Computed values

Within a collision-limit estimate on r2SCAN-D4//PBE0-D3(BJ), the gas-phase reaction GeMe(OH)3 → GeMe(OH)2 + OH (remark: not checked against measurements) is found to have a maximum possible log10 k∞ at 200 °C, k∞ in s⁻¹ of -28.3, a maximum possible log10 k∞ at 300 °C, k∞ in s⁻¹ of -20.1 and a maximum possible log10 k∞ at 400 °C, k∞ in s⁻¹ of -14.4. Within a collision-limit estimate on PBE0-D3(BJ), the gas-phase reaction Sb(SiMe3)3 → Sb(SiMe3)2 + SiMe3 (remark: not checked against measurements) is found to have a maximum possible log10 k∞ at 200 °C, k∞ in s⁻¹ of -8.8, a maximum possible log10 k∞ at 300 °C, k∞ in s⁻¹ of -3.7 and a maximum possible log10 k∞ at 400 °C, k∞ in s⁻¹ of -0.1. Within a collision-limit estimate on PBE0-D3(BJ), the gas-phase reaction NbF4(OMe) → NbF4 + OMe (remark: not checked against measurements) is found to have a maximum possible log10 k∞ at 200 °C, k∞ in s⁻¹ of -20.8, a maximum possible log10 k∞ at 300 °C, k∞ in s⁻¹ of -13.8 and a maximum possible log10 k∞ at 400 °C, k∞ in s⁻¹ of -8.9. the gas-phase reaction InCl2(NC4H8) → InCl2 + NC4H8 (NC4H8: pyrrolidino) was studied in a collision-limit estimate on ωB97M-V//PBE0-D3(BJ) (remark: not checked against measurements), where its maximum possible log10 k∞ at 200 °C, k∞ in s⁻¹ equals -5.5, its maximum possible log10 k∞ at 300 °C, k∞ in s⁻¹ equals -1.1 and its maximum possible log10 k∞ at 400 °C, k∞ in s⁻¹ equals 2.0. the gas-phase reaction GePhCl3 → GeCl3 + Ph was studied in a collision-limit estimate on CCSD(T)//PBE0-D3(BJ) (remark: not checked against measurements), where its maximum possible log10 k∞ at 200 °C, k∞ in s⁻¹ equals -21.9, its maximum possible log10 k∞ at 300 °C, k∞ in s⁻¹ equals -14.7 and its maximum possible log10 k∞ at 400 °C, k∞ in s⁻¹ equals -9.6. Within a collision-limit estimate on CCSD(T)//PBE0-D3(BJ), the gas-phase reaction [ZnMe(OH)]2 → 2 ZnMe(OH) (remark: not checked against measurements) is found to have a maximum possible log10 k∞ at 200 °C, k∞ in s⁻¹ of 1.2, a maximum possible log10 k∞ at 300 °C, k∞ in s⁻¹ of 4.1 and a maximum possible log10 k∞ at 400 °C, k∞ in s⁻¹ of 6.2. the gas-phase reaction SiCl3(OMe) → SiCl2(OMe) + Cl was studied in a collision-limit estimate on ωB97M(2)//PBE0-D3(BJ) (remark: not checked against measurements), where its maximum possible log10 k∞ at 200 °C, k∞ in s⁻¹ equals -34.5, its maximum possible log10 k∞ at 300 °C, k∞ in s⁻¹ equals -25.4 and its maximum possible log10 k∞ at 400 °C, k∞ in s⁻¹ equals -19.0. the gas-phase reaction MoEt4 → MoEt3 + Et was studied in a collision-limit estimate on r2SCAN-D4//PBE0-D3(BJ) (remark: not checked against measurements), where its maximum possible log10 k∞ at 200 °C, k∞ in s⁻¹ equals -5.4, its maximum possible log10 k∞ at 300 °C, k∞ in s⁻¹ equals -0.9 and its maximum possible log10 k∞ at 400 °C, k∞ in s⁻¹ equals 2.3. Within a collision-limit estimate on ωB97M-V//PBE0-D3(BJ), the gas-phase reaction Ge(SiH3)4 → Ge(SiH3)3 + SiH3 (remark: not checked against measurements) is found to have a maximum possible log10 k∞ at 200 °C, k∞ in s⁻¹ of -12.8, a maximum possible log10 k∞ at 300 °C, k∞ in s⁻¹ of -7.2 and a maximum possible log10 k∞ at 400 °C, k∞ in s⁻¹ of -3.3. the gas-phase reaction Ti(SiMe3)(NMe2)3 → Ti(NMe2)3 + SiMe3 was studied in a collision-limit estimate on ωB97M(2)//PBE0-D3(BJ) (remark: not checked against measurements), where its maximum possible log10 k∞ at 200 °C, k∞ in s⁻¹ equals -6.9, its maximum possible log10 k∞ at 300 °C, k∞ in s⁻¹ equals -2.2 and its maximum possible log10 k∞ at 400 °C, k∞ in s⁻¹ equals 1.0. Within a collision-limit estimate on ωB97M-V//PBE0-D3(BJ), the gas-phase reaction RhI → Rh + I (remark: not checked against measurements; unsure, as CCSD(T) disagrees; spin-orbit coupling is treated only roughly; spin-contaminated; a ground state's spin is unsure) is found to have a maximum possible log10 k∞ at 200 °C, k∞ in s⁻¹ of -14.1, a maximum possible log10 k∞ at 300 °C, k∞ in s⁻¹ of -9.2 and a maximum possible log10 k∞ at 400 °C, k∞ in s⁻¹ of -5.7. the gas-phase reaction CCl → C + Cl was studied in a collision-limit estimate on PBE0-D3(BJ) (remark: not checked against measurements), where its maximum possible log10 k∞ at 200 °C, k∞ in s⁻¹ equals -31.1, its maximum possible log10 k∞ at 300 °C, k∞ in s⁻¹ equals -23.0 and its maximum possible log10 k∞ at 400 °C, k∞ in s⁻¹ equals -17.3. Within a collision-limit estimate on PBE0-D3(BJ), the gas-phase reaction Ca(iPr-fmd)2 → Ca(iPr-fmd) + iPr-fmd (iPr-fmd: N,N'-diisopropylformamidinato) (remark: not checked against measurements) is found to have a maximum possible log10 k∞ at 200 °C, k∞ in s⁻¹ of -26.6, a maximum possible log10 k∞ at 300 °C, k∞ in s⁻¹ of -18.3 and a maximum possible log10 k∞ at 400 °C, k∞ in s⁻¹ of -12.4. the gas-phase reaction TiF4(OH2) → TiF4 + H2O was studied in a collision-limit estimate on ωB97M(2)//PBE0-D3(BJ) (remark: not checked against measurements), where its maximum possible log10 k∞ at 200 °C, k∞ in s⁻¹ equals 11.0, its maximum possible log10 k∞ at 300 °C, k∞ in s⁻¹ equals 11.8 and its maximum possible log10 k∞ at 400 °C, k∞ in s⁻¹ equals 12.4. the gas-phase reaction ReF5 → ReF4 + F was studied in a collision-limit estimate on r2SCAN-D4//PBE0-D3(BJ) (remark: not checked against measurements), where its maximum possible log10 k∞ at 200 °C, k∞ in s⁻¹ equals -27.4, its maximum possible log10 k∞ at 300 °C, k∞ in s⁻¹ equals -19.7 and its maximum possible log10 k∞ at 400 °C, k∞ in s⁻¹ equals -14.3. the gas-phase reaction Sc(OSiMe3)3 → Sc(OSiMe3)2 + OSiMe3 was studied in a collision-limit estimate on ωB97M-V//PBE0-D3(BJ) (remark: not checked against measurements), where its maximum possible log10 k∞ at 200 °C, k∞ in s⁻¹ equals -42.6, its maximum possible log10 k∞ at 300 °C, k∞ in s⁻¹ equals -32.0 and its maximum possible log10 k∞ at 400 °C, k∞ in s⁻¹ equals -24.5. the gas-phase reaction GeCl3(iPr-amd) → GeCl3 + iPr-amd (iPr-amd: N,N'-diisopropylacetamidinato) was studied in a collision-limit estimate on ωB97M-V//PBE0-D3(BJ) (remark: not checked against measurements), where its maximum possible log10 k∞ at 200 °C, k∞ in s⁻¹ equals -14.3, its maximum possible log10 k∞ at 300 °C, k∞ in s⁻¹ equals -8.2 and its maximum possible log10 k∞ at 400 °C, k∞ in s⁻¹ equals -3.8. Within a collision-limit estimate on PBE0-D3(BJ), the gas-phase reaction Fe(CO)4(NH3) → Fe(CO)4 + NH3 (remark: not checked against measurements; a ground state's spin is unsure) is found to have a maximum possible log10 k∞ at 200 °C, k∞ in s⁻¹ of 8.8, a maximum possible log10 k∞ at 300 °C, k∞ in s⁻¹ of 10.6 and a maximum possible log10 k∞ at 400 °C, k∞ in s⁻¹ of 11.8. Within a collision-limit estimate on ωB97M-V//PBE0-D3(BJ), the gas-phase reaction Zn(NHtBu)2 → Zn(NHtBu) + NHtBu (remark: not checked against measurements) is found to have a maximum possible log10 k∞ at 200 °C, k∞ in s⁻¹ of -16.4, a maximum possible log10 k∞ at 300 °C, k∞ in s⁻¹ of -10.0 and a maximum possible log10 k∞ at 400 °C, k∞ in s⁻¹ of -5.4. Within a collision-limit estimate on ωB97M(2)//PBE0-D3(BJ), the gas-phase reaction Pb(OMe)2 → Pb(OMe) + OMe (remark: not checked against measurements) is found to have a maximum possible log10 k∞ at 200 °C, k∞ in s⁻¹ of -12.1, a maximum possible log10 k∞ at 300 °C, k∞ in s⁻¹ of -6.8 and a maximum possible log10 k∞ at 400 °C, k∞ in s⁻¹ of -3.1. the gas-phase reaction Ta(CF3)F4 → Ta(CF3)F3 + F was studied in a collision-limit estimate on PBE0-D3(BJ) (remark: not checked against measurements), where its maximum possible log10 k∞ at 200 °C, k∞ in s⁻¹ equals -43.8, its maximum possible log10 k∞ at 300 °C, k∞ in s⁻¹ equals -33.1 and its maximum possible log10 k∞ at 400 °C, k∞ in s⁻¹ equals -25.6. the gas-phase reaction GeCl3(OtBu) → GeCl2(OtBu) + Cl was studied in a collision-limit estimate on ωB97M-V//PBE0-D3(BJ) (remark: not checked against measurements), where its maximum possible log10 k∞ at 200 °C, k∞ in s⁻¹ equals -24.1, its maximum possible log10 k∞ at 300 °C, k∞ in s⁻¹ equals -16.9 and its maximum possible log10 k∞ at 400 °C, k∞ in s⁻¹ equals -11.9. Within a collision-limit estimate on r2SCAN-D4//PBE0-D3(BJ), the gas-phase reaction WCl(NH2)5 → W(NH2)5 + Cl (remark: not checked against measurements) is found to have a maximum possible log10 k∞ at 200 °C, k∞ in s⁻¹ of -14.5, a maximum possible log10 k∞ at 300 °C, k∞ in s⁻¹ of -8.9 and a maximum possible log10 k∞ at 400 °C, k∞ in s⁻¹ of -4.9. Within a collision-limit estimate on PBE0-D3(BJ), the gas-phase reaction NiCp2 → NiCp + Cp (remark: not checked against measurements) is found to have a maximum possible log10 k∞ at 200 °C, k∞ in s⁻¹ of -17.4, a maximum possible log10 k∞ at 300 °C, k∞ in s⁻¹ of -10.8 and a maximum possible log10 k∞ at 400 °C, k∞ in s⁻¹ of -6.2. the gas-phase reaction Al(OiPr)3 → Al(OiPr)2 + OiPr was studied in a collision-limit estimate on ωB97M-V//PBE0-D3(BJ) (remark: not checked against measurements), where its maximum possible log10 k∞ at 200 °C, k∞ in s⁻¹ equals -33.4, its maximum possible log10 k∞ at 300 °C, k∞ in s⁻¹ equals -23.8 and its maximum possible log10 k∞ at 400 °C, k∞ in s⁻¹ equals -17.1. Within a collision-limit estimate on ωB97M(2)//PBE0-D3(BJ), the gas-phase reaction ZnHMe → ZnMe + H (remark: not checked against measurements) is found to have a maximum possible log10 k∞ at 200 °C, k∞ in s⁻¹ of -20.3, a maximum possible log10 k∞ at 300 °C, k∞ in s⁻¹ of -13.9 and a maximum possible log10 k∞ at 400 °C, k∞ in s⁻¹ of -9.3. the gas-phase reaction AlHI2 → AlI2 + H was studied in a collision-limit estimate on ωB97M(2)//PBE0-D3(BJ) (remark: not checked against measurements), where its maximum possible log10 k∞ at 200 °C, k∞ in s⁻¹ equals -20.5, its maximum possible log10 k∞ at 300 °C, k∞ in s⁻¹ equals -14.0 and its maximum possible log10 k∞ at 400 °C, k∞ in s⁻¹ equals -9.4. the gas-phase reaction SnCl3(OH) → SnCl3 + OH was studied in a collision-limit estimate on ωB97M(2)//PBE0-D3(BJ) (remark: not checked against measurements), where its maximum possible log10 k∞ at 200 °C, k∞ in s⁻¹ equals -22.9, its maximum possible log10 k∞ at 300 °C, k∞ in s⁻¹ equals -15.9 and its maximum possible log10 k∞ at 400 °C, k∞ in s⁻¹ equals -11.0. Within a collision-limit estimate on ωB97M(2)//PBE0-D3(BJ), the gas-phase reaction Ru(allyl)2(cod) → Ru(allyl)2 + cod (cod: 1,5-cyclooctadiene) (remark: not checked against measurements; far from the other functionals; a ground state's spin is unsure) is found to have a maximum possible log10 k∞ at 200 °C, k∞ in s⁻¹ of -8.8, a maximum possible log10 k∞ at 300 °C, k∞ in s⁻¹ of -3.5 and a maximum possible log10 k∞ at 400 °C, k∞ in s⁻¹ of 0.2. Within a collision-limit estimate on ωB97M(2)//PBE0-D3(BJ), the gas-phase reaction Ti(OMe)4(NHMe2) → Ti(OMe)4 + HNMe2 (remark: not checked against measurements; at the collision or kT/h limit) is found to have a maximum possible log10 k∞ at 300 °C, k∞ in s⁻¹ of 13.1. the gas-phase reaction Ti(NHMe)4 → Ti(NHMe)3 + NHMe was studied in a collision-limit estimate on CCSD(T)//PBE0-D3(BJ) (remark: not checked against measurements), where its maximum possible log10 k∞ at 200 °C, k∞ in s⁻¹ equals -20.1, its maximum possible log10 k∞ at 300 °C, k∞ in s⁻¹ equals -13.3 and its maximum possible log10 k∞ at 400 °C, k∞ in s⁻¹ equals -8.6. Within a collision-limit estimate on r2SCAN-D4//PBE0-D3(BJ), the gas-phase reaction InMe2(CF3) → InMe2 + CF3 (remark: not checked against measurements) is found to have a maximum possible log10 k∞ at 200 °C, k∞ in s⁻¹ of -9.2, a maximum possible log10 k∞ at 300 °C, k∞ in s⁻¹ of -4.5 and a maximum possible log10 k∞ at 400 °C, k∞ in s⁻¹ of -1.1.